Calculated properties

DFT-HSE06 predicts that Sb on P's site in InAlP2 (space group P-4m2) (remark: not converged with the cell's size; a charge may not be stable) has a transition level above valence band (+1/0) of 0.01 eV and a transition level below conduction band (+1/0) of 2.26 eV.

G0W0@r2SCAN + r2SCAN relaxation energies gives nitrogen at the oxygen position in rhombohedral lanthanum aluminate (space group R-3c) (remark: r2SCAN misplaces the host's 4f levels; the host's gap may be too narrow; not converged with the cell's size; not checked against measurements) a transition level above valence band (0/-1) of 2.16 eV.

DFT-HSE06 predicts that F_S point defect in unsupported puckered 2D GeS (remark: such values missed their lab check) has a transition level above valence band (+1/0) of 1.09 eV, a transition level below conduction band (+1/0) of 1.37 eV and a transition level relative to the vacuum level (+1/0) of -4.51 eV.

DFT-HSE06 predicts that titanium at the hafnium position in zircon-type hafnium silicate (net spin 1 μB at charge -1 and 2 μB at charge -2) has a transition level above valence band (-1/-2) of 6.37 eV and a transition level below conduction band (-1/-2) of 0.87 eV.

DD-RSH-CAM + a hydrogenic model with r2SCAN's band mass predicts that N on Te's site in Bi3SbTe6 (space group R-3m) (an ordered alloy, on the 6c site with 3 Bi neighbours at a mean 3.07 Å) (remark: a lower state may be missing; spin-orbit coupling matters here, and is left out; this method missed its lab check) has a transition level above valence band (0/-1) of 0.00 eV and a transition level below conduction band (0/-1) of 0.56 eV.

DFT-HSE06 gives palladium at the boron position in c-boron nitride (remark: less sure for a partly filled d or f shell; the host's gap may be too narrow) a transition level above valence band (+2/+1) of 0.31 eV, a transition level below conduction band (+2/+1) of 5.48 eV, a transition level above valence band (+1/0) of 1.26 eV, a transition level below conduction band (+1/0) of 4.53 eV, a transition level above valence band (0/-1) of 3.25 eV and a transition level below conduction band (0/-1) of 2.54 eV.

DFT-HSE06 predicts that Fe on Ge's site in rutile GeO2 (space group P42/mnm) (in its lowest form at each charge) (remark: not checked against measurements) has a transition level above valence band (0/-1) of 1.30 eV, a pressure coefficient of the transition level's height above the valence band (0/-1) of 42 meV/GPa and a pressure coefficient of the transition level's depth below the conduction band (0/-1) of 11 meV/GPa.

DFT-HSE06 predicts that the vacancy-chlorine pair (V_{O}–Cl_{O}) in cuprite (cuprous oxide) (in its lowest form at each charge) (remark: one charge is only metastable; not checked against measurements) has a transition level above valence band (0/-1) of 1.43 eV, a pressure coefficient of the transition level's height above the valence band (0/-1) of -16 meV/GPa and a pressure coefficient of the transition level's depth below the conduction band (0/-1) of 40 meV/GPa.

DFT-HSE06 predicts that hafnium at the aluminum position in cubic ordered AlSb0.125As0.875 (space group F-43m) (an ordered alloy, on the 16e site with 4 As neighbours at a mean 2.48 Å) (remark: spin-orbit coupling matters here, and is left out; less sure for a partly filled d or f shell; this method missed its lab check) has a transition level above valence band (+1/0) of 1.41 eV and a transition level below conduction band (+1/0) of 0.26 eV.

DFT-r2SCAN gives Y on Si's site in 4H-SiC (space group P63mc) (on the quasi-cubic site of Si, net spin 0 μB at charge +1 and 1 μB at charge 0) (remark: the spin is unsure; may be a broken-symmetry spin state; one charge would lose its carrier to a band; this method missed its lab check) a transition level above valence band (+1/0) of -0.04 eV and a transition level below conduction band (+1/0) of 2.65 eV.

DFT-HSE06 predicts that strontium at the zirconium position in baddeleyite (zirconia) (net spin 0 μB at charge 0 and 1 μB at charge -1, in a metastable form at charge -1) (remark: one charge is never the lowest (negative U)) has a transition level above valence band (0/-1) of 1.77 eV and a transition level below conduction band (0/-1) of 3.52 eV.

rev-vdW-DF2 predicts that Co-for-Zr substitution in a freestanding 1T-phase ZrS2 monolayer (remark: such values missed their lab check) has a transition level above valence band (+2/+1) of -0.52 eV, a transition level below conduction band (+2/+1) of 1.66 eV, a transition level relative to the vacuum level (+2/+1) of -7.12 eV, a transition level above valence band (+1/0) of -0.03 eV, a transition level below conduction band (+1/0) of 1.17 eV and a transition level relative to the vacuum level (+1/0) of -6.62 eV.